1. Ti3ReAu2 (P4/mmm): OFR2 N(E) within ~0.2 eV of EF 0.735 states/eV per atom, near-EF spin polarization 15.05 %, maximum local spin moment 0.729 Bohr magnetons
2. strontium aluminum niobate (Sr2AlNbO6) (Fm-3m, #225), (110) biaxial strain, ε = -0.5%: DFT (r2SCAN) crystal density 5.540 g/cm^3, mean nearest-neighbour distance 2.079 angstrom, distance from niobium to the closest atom in its first coordination shell 1.975 angstrom, longest Nb–X distance (X = first-shell neighbor) 1.980 angstrom, strain perpendicular to the (110) plane 0.302 %
3. YInCu2Te4 (P2/m, #10): hybrid DFT (HSE06) theoretical direct gap Eg,dir 0.600 eV, harmonic mean of the directional hole effective masses 0.306 m_e
4. VTa4MoC6 (P-3m1, #164): DFT (PBEsol) bulk modulus B 339 GPa
5. Mg2Cd2ZnSe5 (Imm2, #44): M06-SX theoretical direct gap Eg,dir 2.487 eV
6. potassium nitrite (KNO2) (Imm2, #44): DFT (r2SCAN) theoretical energy gap 2.93 eV
7. SnSi2 (P3m1, #156), +3.6% biaxial strain parallel to (0001), zero out-of-plane strain: r²SCAN0 theoretical energy gap 1.12 eV
8. V2MoO8 (Cmm2, #35), -2.25% strain along [010], no Poisson relaxation: DFT (PBEsol) theoretical direct gap Eg,dir 1.246 eV
9. Al4NP2Sb (P-4m2, #115): SevenNet-l3i5 (machine-learned potential) lowest Γ-point phonon frequency excluding acoustic modes (imaginary reported as negative) 67.75 cm^-1
10. BaCaSeS (P1, #1): N12-SX ΔH_mix relative to BaCaS2 (R-3m) and BaCaSe2 (R-3m) 7.567 meV atom⁻¹
11. Mg2YAs2 (P-3m1): DFT (r2SCAN) elastic constant C33 117.3 GPa, elastic constant C44 55.81 GPa, Poisson's ratio (Voigt–Reuss–Hill average) 0.248, longitudinal acoustic velocity (polycrystalline average) 5.446 km/s, polycrystalline shear wave velocity 3.151 km/s, ΘD (elastic) 370.5 K
12. PdCuS2 (Pmna, #53): PET-OMAD-S (machine-learned potential) (remark: without LO-TO splitting) top zone-centre optical mode 391 cm^-1
13. BaCaAg2As2 (P-3m1, #164), (11-20) biaxial strain, ε = +1%: revPBE0+SOC theoretical energy gap 0.97 eV
14. InGaAlVAs4 (Pm, #6), +0.8% uniaxial strain parallel to [100]: r²SCAN0 theoretical energy gap 2.08 eV
15. AlNbO4 (I41md), +2.25% shear strain between [001] and [100]: DFT (PBEsol) lowest Γ-point phonon frequency excluding acoustic modes (imaginary reported as negative) 66.28 cm^-1
16. CaScGa (P63/mmc, #194): PET-OMat-S (machine-learned potential) Voigt–Reuss–Hill shear modulus 32.94 GPa, E_VRH 79.52 GPa, elastic constant C11 99.68 GPa, elastic constant C12 37.68 GPa, elastic constant C13 24.81 GPa, elastic constant C33 55.32 GPa